Computed values

Calculations on a sheet of Bi4Sb2Te9 in C2/m (1 layer) with MACE-MPA-0+D3(BJ) (machine-learned potential) yield an E$_{f}$ of -0.12 eV per atom. With rev-vdW-DF2, we obtain for LaPtInSi2 in Pmm2 an E$_{f}$ of -0.58 eV per atom.